Calculated properties

| formula | space group | measured | method | result |
|---|---|---|---|---|
| B4AsP3 | P-43m | - | r²SCAN+rVV10 | density 3.62 g/cm³; energy above competing phases 14 meV/atom; cohesive energy 5.25 eV/atom |
| ZrSe2 | No. 63 | ZrSe2 (P-3m1): cohesive energy 5.09 eV per atom (heats of formation); ZrSe2 (hexagonal, P-3m1): density 5.48 g/cm³ | r²SCAN+rVV10 | density 5.15 g/cm³; cohesive energy 5.24 eV/atom |
| NH4RbCd2F6 | Pmn21 | - | r²SCAN+rVV10 | density 4.39 g/cm³; energy above competing phases 0 meV/atom; cohesive energy 3.57 eV/atom |
| InCuSi2P4 | No. 82 | - | r²SCAN | density 3.81 g/cm³; energy above competing phases -5 meV/atom; cohesive energy 3.95 eV/atom |
| NaLiTlMgSbSe4 | R3m | - | r²SCAN+rVV10 | density 5.14 g/cm³; energy above competing phases 31 meV/atom; cohesive energy 3.22 eV/atom |
| Pb2MnO6 | P42/mnm | - | r²SCAN+U | density 8.46 g/cm³; energy above competing phases 69 meV/atom |
| ordered Cs4.5K1.5MnW2O12 | No. 164 | - | r²SCAN+U | density 4.69 g/cm³; energy above competing phases -1 meV/atom |
| Sr2LuNbO6 | P21/c | - | r²SCAN | density 6.50 g/cm³; energy above competing phases -47 meV/atom; cohesive energy 6.54 eV/atom |
| RaB2O4 | No. 148 | - | r²SCAN+rVV10 | density 4.96 g/cm³; energy above competing phases -7 meV/atom; cohesive energy 6.55 eV/atom |
| Lu4HfGe3O14 | R-3m | - | r²SCAN | density 8.88 g/cm³; energy above competing phases 28 meV/atom; cohesive energy 6.47 eV/atom |
| BiPbPt | No. 189 | - | r²SCAN | density 13.78 g/cm³; energy above competing phases 105 meV/atom; cohesive energy 3.74 eV/atom; states at Fermi level 0.45 per eV per atom |
| CaLu2Rh2GeSi2 | Cmc21 | - | r²SCAN | density 8.03 g/cm³; energy above competing phases 63 meV/atom; cohesive energy 5.33 eV/atom; states at Fermi level 0.49 per eV per atom |